Calculated properties

Task: estimate the r²SCAN+rVV10 result for rhombohedral CaCN2(01-12)/cubic KMgF3(100).
Answer: ideal work of separation 0.788 J m-2, minimum atom–atom distance between film and substrate 2.23 Å and interfacial dipole energy -0.238 eV

Task: estimate the r²SCAN+rVV10 with HSE06 band edges result for Fm-3m CdF2(110) on I4mm BaSrTi2O6(100) [perovskite (110)].
Answer: valence band offset Ev(CdF2) − Ev(BaSrTi2O6) -3.00 eV and conduction band offset Ec(CdF2) − Ec(BaSrTi2O6) -1.08 eV

Task: estimate the r²SCAN+rVV10 with HSE06 band edges result for orthorhombic Pt3Ge2(100) on a SiO2(100) (P4_12_12) substrate (remark: this method failed a lab check: a barrier's change between two metals on one substrate).
Answer: Ec − EF at the interface 3.99 eV and EF − Ev at the interface 3.57 eV

Task: estimate the r²SCAN+rVV10 with HSE06 band edges result for trigonal PtSe2(0001) on a cubic BaS(100) substrate (remark: this method failed a lab check: a barrier's change between two metals on one substrate).
Answer: Ec − EF at the interface 2.17 eV and EF − Ev at the interface 0.896 eV

Q: What does r²SCAN+rVV10 with HSE06 band edges give for P63/mmc Ti2AlC(0001) on F-43m ZnSe(110), fit 2 (remark: this method failed a lab check: a barrier's change between two metals on one substrate)?
A: The Ec − EF at the interface is 0.303 eV and the EF − Ev at the interface is 2.04 eV.

Q: What does r²SCAN+rVV10 give for W(110)/Ti-terminated CaTiO3(010) (orthorhombic perovskite type) (remark: this method failed a lab check: a work of adhesion's change between two substrates)?
A: The ideal work of separation is 2.85 J m-2, the metal–substrate work of adhesion Wa (not exceeding 2σ_metal) is 2.85 J m-2 and the equilibrium wetting angle θeq is 106 degrees.

Task: estimate the r²SCAN+rVV10 result for tetragonal SrTiN2(001)/tetragonal CuInS2(110).
Answer: ideal work of separation 0.925 J m-2, minimum atom–atom distance between film and substrate 1.90 Å and interfacial dipole energy -2.23 eV

Q: What does r²SCAN+rVV10 with HSE06 band edges give for F-43m GaSb(110) on Im-3 IrAs3(110)?
A: The valence band offset Ev(GaSb) − Ev(IrAs3) is -0.359 eV and the conduction band offset Ec(GaSb) − Ec(IrAs3) is -0.473 eV.